[a mean-field microkinetic model on r2SCAN+rVV10//rev-vdW-DF2 (worse than guessing on published processes)] thermal ALD of Ir on Ir(211) using Ir(hfac)(CO)2 followed by B2H6, doses: 10 Pa for 2 s then 100 Pa for 10 s, with 5 s purges, hfac: hexafluoroacetylacetonate (remark: this model missed its lab check; every site acts as a step edge in the model; the precursor already loosens a ligand as it lands; the model has no sink for the precursor's carbon, so any that stays limits growth; saturation is unsure, as dense layers rebuild the surface; no growth of Ir, with solid B favoured; that may be false, as this functional puts deposition too far uphill): net Ir growth per cycle (200 °C) = 0.011 atoms/nm², net Ir growth per cycle (300 °C) = 0.00 atoms/nm², net Ir growth per cycle (400 °C) = 0.00 atoms/nm²